{"formula": "ordered LiTa0.5Nb0.5O3", "sg": "R3", "xc": "HSE06+D3(BJ)", "remark": "doubtful: it includes the strain energy of another functional's geometry", "energy of mixing from LiTaO3 and LiNbO3 in the R3c structure [meV/atom]": 2.073}